Calculated properties

| crystal | system | method | remark | result |
|---|---|---|---|---|
| hydrogen interstitial (H_i) in amorphous Ga-Zn oxide with Ga:Zn = 1:2 | 156-atom sample no. 1 | HISS + transition-state theory with r2SCAN prefactors | a learned potential made the glass; the activation energy is too high, to judge by measurements | log10 of the defect diffusion coefficient in cm²/s at 100 °C, with the Fermi level at the CBM and trapping at charge -1 -22.4; log10 of the defect diffusion coefficient in cm²/s at 200 °C, with the Fermi level at the CBM and trapping at charge -1 -17.7; log10 of the defect diffusion coefficient in cm²/s at 300 °C, with the Fermi level at the CBM and trapping at charge -1 -14.7; log10 of the defect diffusion coefficient in cm²/s at 400 °C, with the Fermi level at the CBM and trapping at charge -1 -12.5 |
| O-site vacancy in amorphous quaternary In–Ga–Zn–O, In:Ga:Zn = 1:3:2 | 168-atom sample no. 4 | r2SCAN + transition-state theory | a learned potential made the glass; not checked against measurements; corrected for the glass's own relaxation | log10 of the defect diffusion coefficient in cm²/s at 100 °C, with the Fermi level at the CBM and trapping at charge 0 -19.0; log10 of the defect diffusion coefficient in cm²/s at 200 °C, with the Fermi level at the CBM and trapping at charge 0 -15.3; log10 of the defect diffusion coefficient in cm²/s at 300 °C, with the Fermi level at the CBM and trapping at charge 0 -12.8; log10 of the defect diffusion coefficient in cm²/s at 400 °C, with the Fermi level at the CBM and trapping at charge 0 -11.1 |
| hydrogen interstitial (H_i) in amorphous In-Zn oxide with In:Zn = 1:2 | 156-atom sample no. 3 | HSE06 (relaxed in HSE06) + transition-state theory with r2SCAN prefactors | a learned potential made the glass; the activation energy is too high, to judge by measurements | common logarithm of the defect's diffusion coefficient in cm² s⁻¹, charge state +1, 100 °C -20.0; common logarithm of the defect's diffusion coefficient in cm² s⁻¹, charge state +1, 200 °C -15.9; common logarithm of the defect's diffusion coefficient in cm² s⁻¹, charge state +1, 300 °C -13.2; common logarithm of the defect's diffusion coefficient in cm² s⁻¹, charge state +1, 400 °C -11.2 |
| an O vacancy in amorphous In-Ga-Zn oxide (In:Ga:Zn = 3:1:1) | mean over samples | DD-PBE0 + transition-state theory with r2SCAN prefactors | a learned potential made the glass; not checked against measurements | common logarithm of the defect's diffusion coefficient in cm² s⁻¹, charge state +2, 100 °C -19.5; common logarithm of the defect's diffusion coefficient in cm² s⁻¹, charge state +2, 200 °C -15.6; common logarithm of the defect's diffusion coefficient in cm² s⁻¹, charge state +2, 300 °C -13.1; common logarithm of the defect's diffusion coefficient in cm² s⁻¹, charge state +2, 400 °C -11.4 |
| H at an interstitial site in amorphous In-Ga-Zn oxide (In:Ga:Zn = 10:1:1 at. ratio) | mean over samples | r2SCAN + transition-state theory | a learned potential made the glass; the activation energy is too high, to judge by measurements | log10 of the defect diffusion coefficient in cm²/s at 100 °C, with the Fermi level at the CBM and trapping at charge -1 -19.2; log10 of the defect diffusion coefficient in cm²/s at 200 °C, with the Fermi level at the CBM and trapping at charge -1 -15.4; log10 of the defect diffusion coefficient in cm²/s at 300 °C, with the Fermi level at the CBM and trapping at charge -1 -12.9; log10 of the defect diffusion coefficient in cm²/s at 400 °C, with the Fermi level at the CBM and trapping at charge -1 -11.2 |
| H at an interstitial site in amorphous In-Ga-Zn oxide (In:Ga:Zn = 2:2:1 at. ratio) | mean over samples | HSE06 (relaxed in HSE06) + transition-state theory with r2SCAN prefactors | a learned potential made the glass; the activation energy is too high, to judge by measurements | common logarithm of the defect's diffusion coefficient in cm² s⁻¹, charge state +1, 100 °C -18.4; common logarithm of the defect's diffusion coefficient in cm² s⁻¹, charge state +1, 200 °C -14.8; common logarithm of the defect's diffusion coefficient in cm² s⁻¹, charge state +1, 300 °C -12.4; common logarithm of the defect's diffusion coefficient in cm² s⁻¹, charge state +1, 400 °C -10.8 |
| an O vacancy in amorphous In-Ga-Zn oxide (In:Ga:Zn = 2:3:1) | mean over samples | HISS + transition-state theory with r2SCAN prefactors | a learned potential made the glass; not checked against measurements | common logarithm of the defect's diffusion coefficient in cm² s⁻¹, charge state +2, 100 °C -23.0; common logarithm of the defect's diffusion coefficient in cm² s⁻¹, charge state +2, 200 °C -18.4; common logarithm of the defect's diffusion coefficient in cm² s⁻¹, charge state +2, 300 °C -15.3; common logarithm of the defect's diffusion coefficient in cm² s⁻¹, charge state +2, 400 °C -13.2 |
| O-site vacancy in amorphous quaternary In–Ga–Zn–O, In:Ga:Zn = 1:1:4 | mean over samples | HISS + transition-state theory with r2SCAN prefactors | a learned potential made the glass; not checked against measurements | common logarithm of the defect's diffusion coefficient in cm² s⁻¹, charge state +2, 100 °C -25.0; common logarithm of the defect's diffusion coefficient in cm² s⁻¹, charge state +2, 200 °C -19.9; common logarithm of the defect's diffusion coefficient in cm² s⁻¹, charge state +2, 300 °C -16.6; common logarithm of the defect's diffusion coefficient in cm² s⁻¹, charge state +2, 400 °C -14.3 |
| hydrogen interstitial (H_i) in amorphous In-Ga oxide with In:Ga = 1:5 | mean over samples | DD-PBE0 + transition-state theory with r2SCAN prefactors | a learned potential made the glass; the activation energy is too high, to judge by measurements | log10 of the defect diffusion coefficient in cm²/s at 100 °C, with the Fermi level at the CBM and trapping at charge -1 -24.3; log10 of the defect diffusion coefficient in cm²/s at 200 °C, with the Fermi level at the CBM and trapping at charge -1 -19.4; log10 of the defect diffusion coefficient in cm²/s at 300 °C, with the Fermi level at the CBM and trapping at charge -1 -16.2; log10 of the defect diffusion coefficient in cm²/s at 400 °C, with the Fermi level at the CBM and trapping at charge -1 -13.9 |
| H at an interstitial site in amorphous In-Ga-Zn oxide (In:Ga:Zn = 1:2:1 at. ratio) | 171-atom sample no. 1 | DD-PBE0 + transition-state theory with r2SCAN prefactors | a learned potential made the glass; the activation energy is too high, to judge by measurements | common logarithm of the defect's diffusion coefficient in cm² s⁻¹, charge state +1, 100 °C -19.2; common logarithm of the defect's diffusion coefficient in cm² s⁻¹, charge state +1, 200 °C -15.4; common logarithm of the defect's diffusion coefficient in cm² s⁻¹, charge state +1, 300 °C -12.9; common logarithm of the defect's diffusion coefficient in cm² s⁻¹, charge state +1, 400 °C -11.2 |
| interstitial H in amorphous In-Ga oxide (In:Ga = 3:1) | 180-atom sample no. 4 | HSE06 (relaxed in HSE06) + transition-state theory with r2SCAN prefactors | a learned potential made the glass; the activation energy is too high, to judge by measurements | common logarithm of the defect's diffusion coefficient in cm² s⁻¹, charge state +1, 100 °C -15.6; common logarithm of the defect's diffusion coefficient in cm² s⁻¹, charge state +1, 200 °C -12.7; common logarithm of the defect's diffusion coefficient in cm² s⁻¹, charge state +1, 300 °C -10.8; common logarithm of the defect's diffusion coefficient in cm² s⁻¹, charge state +1, 400 °C -9.5 |
| oxygen vacancy (V_O) in a-Ga2O3 | 180-atom sample no. 2 | HISS + transition-state theory with r2SCAN prefactors | a learned potential made the glass; not checked against measurements | log10 of the defect diffusion coefficient in cm²/s at 100 °C, with the Fermi level at the CBM and trapping at charge 0 -45.3; log10 of the defect diffusion coefficient in cm²/s at 200 °C, with the Fermi level at the CBM and trapping at charge 0 -35.9; log10 of the defect diffusion coefficient in cm²/s at 300 °C, with the Fermi level at the CBM and trapping at charge 0 -29.8; log10 of the defect diffusion coefficient in cm²/s at 400 °C, with the Fermi level at the CBM and trapping at charge 0 -25.5 |
| hydrogen interstitial (H_i) in amorphous In-Ga oxide with In:Ga = 1:1 | 180-atom sample no. 4 | HSE06 + transition-state theory with r2SCAN prefactors | a learned potential made the glass; the activation energy is too high, to judge by measurements | log10 of the defect diffusion coefficient in cm²/s at 100 °C, with the Fermi level at the CBM and trapping at charge -1 -18.6; log10 of the defect diffusion coefficient in cm²/s at 200 °C, with the Fermi level at the CBM and trapping at charge -1 -14.9; log10 of the defect diffusion coefficient in cm²/s at 300 °C, with the Fermi level at the CBM and trapping at charge -1 -12.5; log10 of the defect diffusion coefficient in cm²/s at 400 °C, with the Fermi level at the CBM and trapping at charge -1 -10.8 |
| interstitial H in amorphous InGaZnO4 of low density (5.53 g/cm³) | 168-atom sample no. 4 | HISS + transition-state theory with r2SCAN prefactors | a learned potential made the glass; the activation energy is too high, to judge by measurements; corrected for the glass's own relaxation | common logarithm of the defect's diffusion coefficient in cm² s⁻¹, charge state +1, 100 °C -19.2; common logarithm of the defect's diffusion coefficient in cm² s⁻¹, charge state +1, 200 °C -15.5; common logarithm of the defect's diffusion coefficient in cm² s⁻¹, charge state +1, 300 °C -13.1; common logarithm of the defect's diffusion coefficient in cm² s⁻¹, charge state +1, 400 °C -11.4 |
| hydrogen interstitial (H_i) in amorphous In-Sn oxide with In:Sn = 9:1 | 153-atom sample no. 5 | HSE06 (relaxed in HSE06) + transition-state theory with r2SCAN prefactors | a learned potential made the glass; the activation energy is too high, to judge by measurements | common logarithm of the defect's diffusion coefficient in cm² s⁻¹, charge state +1, 100 °C -16.6; common logarithm of the defect's diffusion coefficient in cm² s⁻¹, charge state +1, 200 °C -13.6; common logarithm of the defect's diffusion coefficient in cm² s⁻¹, charge state +1, 300 °C -11.7; common logarithm of the defect's diffusion coefficient in cm² s⁻¹, charge state +1, 400 °C -10.4 |
| H at an interstitial site in amorphous In-Ga-Zn oxide (In:Ga:Zn = 5:1:6 at. ratio) | mean over samples | HSE06 + transition-state theory with r2SCAN prefactors | a learned potential made the glass; the activation energy is too high, to judge by measurements | log10 of the defect diffusion coefficient in cm²/s at 100 °C, with the Fermi level at the CBM and trapping at charge -1 -15.9; log10 of the defect diffusion coefficient in cm²/s at 200 °C, with the Fermi level at the CBM and trapping at charge -1 -12.8; log10 of the defect diffusion coefficient in cm²/s at 300 °C, with the Fermi level at the CBM and trapping at charge -1 -10.9; log10 of the defect diffusion coefficient in cm²/s at 400 °C, with the Fermi level at the CBM and trapping at charge -1 -9.5 |
| an O vacancy in amorphous In-Ga-Zn oxide (In:Ga:Zn = 1:3:6) | 154-atom sample no. 3 | DD-PBE0 + transition-state theory with r2SCAN prefactors | a learned potential made the glass; not checked against measurements; the highest saddle's energy is only estimated | common logarithm of the defect's diffusion coefficient in cm² s⁻¹, charge state +2, 100 °C -21.9; common logarithm of the defect's diffusion coefficient in cm² s⁻¹, charge state +2, 200 °C -17.5; common logarithm of the defect's diffusion coefficient in cm² s⁻¹, charge state +2, 300 °C -14.6; common logarithm of the defect's diffusion coefficient in cm² s⁻¹, charge state +2, 400 °C -12.6 |
| hydrogen interstitial (H_i) in amorphous In-Zn oxide with In:Zn = 1:1 | 162-atom sample no. 3 | HISS + transition-state theory with r2SCAN prefactors | a learned potential made the glass; the activation energy is too high, to judge by measurements | common logarithm of the defect's diffusion coefficient in cm² s⁻¹, charge state +1, 100 °C -17.5; common logarithm of the defect's diffusion coefficient in cm² s⁻¹, charge state +1, 200 °C -13.9; common logarithm of the defect's diffusion coefficient in cm² s⁻¹, charge state +1, 300 °C -11.6; common logarithm of the defect's diffusion coefficient in cm² s⁻¹, charge state +1, 400 °C -10.1 |
| hydrogen interstitial (H_i) in amorphous In-Ga oxide with In:Ga = 2:1 | 180-atom sample no. 2 | HSE06 (relaxed in HSE06) + transition-state theory with r2SCAN prefactors | a learned potential made the glass; the activation energy is too high, to judge by measurements | common logarithm of the defect's diffusion coefficient in cm² s⁻¹, charge state +1, 100 °C -16.9; common logarithm of the defect's diffusion coefficient in cm² s⁻¹, charge state +1, 200 °C -13.6; common logarithm of the defect's diffusion coefficient in cm² s⁻¹, charge state +1, 300 °C -11.5; common logarithm of the defect's diffusion coefficient in cm² s⁻¹, charge state +1, 400 °C -10.1 |
| hydrogen interstitial (H_i) in amorphous Ga-Zn oxide with Ga:Zn = 2:1 | 168-atom sample no. 1 | HSE06 + transition-state theory with r2SCAN prefactors | a learned potential made the glass; the activation energy is too high, to judge by measurements | log10 of the defect diffusion coefficient in cm²/s at 100 °C, with the Fermi level at the CBM and trapping at charge -1 -16.6; log10 of the defect diffusion coefficient in cm²/s at 200 °C, with the Fermi level at the CBM and trapping at charge -1 -13.3; log10 of the defect diffusion coefficient in cm²/s at 300 °C, with the Fermi level at the CBM and trapping at charge -1 -11.2; log10 of the defect diffusion coefficient in cm²/s at 400 °C, with the Fermi level at the CBM and trapping at charge -1 -9.7 |
| O-site vacancy in amorphous quaternary In–Ga–Zn–O, In:Ga:Zn = 2:1:2 | 161-atom sample no. 1 | HSE06 + transition-state theory with r2SCAN prefactors | a learned potential made the glass; not checked against measurements; corrected for the glass's own relaxation | common logarithm of the defect's diffusion coefficient in cm² s⁻¹, charge state +2, 100 °C -18.7; common logarithm of the defect's diffusion coefficient in cm² s⁻¹, charge state +2, 200 °C -15.2; common logarithm of the defect's diffusion coefficient in cm² s⁻¹, charge state +2, 300 °C -13.0; common logarithm of the defect's diffusion coefficient in cm² s⁻¹, charge state +2, 400 °C -11.4 |
| vacant O site in amorphous Ga–Zn oxide (Ga:Zn = 1:5) | mean over samples | r2SCAN + transition-state theory | a learned potential made the glass; not checked against measurements | log10 of the defect diffusion coefficient in cm²/s at 100 °C, with the Fermi level at the CBM and trapping at charge 0 -21.0; log10 of the defect diffusion coefficient in cm²/s at 200 °C, with the Fermi level at the CBM and trapping at charge 0 -16.9; log10 of the defect diffusion coefficient in cm²/s at 300 °C, with the Fermi level at the CBM and trapping at charge 0 -14.2; log10 of the defect diffusion coefficient in cm²/s at 400 °C, with the Fermi level at the CBM and trapping at charge 0 -12.3 |
| O-site vacancy in amorphous quaternary In–Ga–Zn–O, In:Ga:Zn = 1:4:1 | 174-atom sample no. 6 | HSE06 (relaxed in HSE06) + transition-state theory with r2SCAN prefactors | a learned potential made the glass; not checked against measurements; the highest saddle's energy is only estimated | log10 of the defect diffusion coefficient in cm²/s at 100 °C, with the Fermi level at the CBM and trapping at charge 0 -32.0; log10 of the defect diffusion coefficient in cm²/s at 200 °C, with the Fermi level at the CBM and trapping at charge 0 -25.5; log10 of the defect diffusion coefficient in cm²/s at 300 °C, with the Fermi level at the CBM and trapping at charge 0 -21.2; log10 of the defect diffusion coefficient in cm²/s at 400 °C, with the Fermi level at the CBM and trapping at charge 0 -18.2 |
| H at an interstitial site in amorphous In-Ga-Zn oxide (In:Ga:Zn = 1:1:2 at. ratio) | 162-atom sample no. 6 | HSE06 (relaxed in HSE06) + transition-state theory with r2SCAN prefactors | a learned potential made the glass; the activation energy is too high, to judge by measurements | common logarithm of the defect's diffusion coefficient in cm² s⁻¹, charge state +1, 100 °C -17.9; common logarithm of the defect's diffusion coefficient in cm² s⁻¹, charge state +1, 200 °C -14.3; common logarithm of the defect's diffusion coefficient in cm² s⁻¹, charge state +1, 300 °C -11.9; common logarithm of the defect's diffusion coefficient in cm² s⁻¹, charge state +1, 400 °C -10.3 |